Calculated properties

Y2GeO5 (Cmc21), +2% biaxial strain in the (001) plane by r2SCAN meta-GGA (remark: without LO-TO splitting) => highest phonon wavenumber at q = 0 (without LO–TO splitting) 814 cm-1
CaGa3Al (I4mm) by SevenNet-0 (machine-learned potential) => VRH shear modulus G 8.63 GPa, VRH-averaged elastic modulus E 24.48 GPa, elastic stiffness c11 55.46 GPa, elastic stiffness c12 42.44 GPa, elastic stiffness c13 44.96 GPa, elastic stiffness c33 77.16 GPa